First-principles data

YPd2Ga2 (space group I4/mmm)
functional: r2SCAN
reflectance (450 nm): 34 %
reflectance (550 nm): 61 %
reflectance (633 nm): 69 %
reflectance (650 nm): 71 %

As2CsK2Rb3 (space group P3m1, no. 156)
functional: r²SCAN+rVV10
volume: 40.5 Å³/atom